Formula  Space group  Theory  Result
Sc2CoSn2  C2/m  DFT (r2SCAN)  nearest-neighbour Co–Sn distance 2.51 Å; nearest-neighbour Sc–Co distance 2.78 Å
Cs2PuCl4F2  C2/m  r²SCAN+rVV10  nearest-neighbour Pu–F distance 2.09 Å; nearest-neighbour Pu–Cl distance 2.63 Å; nearest-neighbour Cs–F distance 3.00 Å